DFT-PBEsol predicts that Ca₂TiPb₃O₁₀ [P1̄] has a Pb–neighbour distance averaged over the 4 closest atoms of 2.132 angstrom.